Computed values

Compound  Symmetry  System  Functional  d_max from Ni to its first coordination shell [angstrom]  ΔV/V [%]
C5H10N2NiO8  P-1  P = 2 GPa  r2SCAN+rVV10  2.097  -6.752